{"formula": "unmodified AlN (10-10) surface", "case": "ordered monolayer of the carboxylic acid C13H23F3O2 (R-COOH → RCOO* + H*, R = 12,12,12-trifluorododecyl, H* on a surface anion), 4.32 molecules/nm², 2 per cell", "xc": "rev-vdW-DF2", "remark": "this kind of calculation missed its lab check; such changes were mostly too negative", "change in work function on coating (the step in the vacuum level, with no band bending) [eV]": 0.35}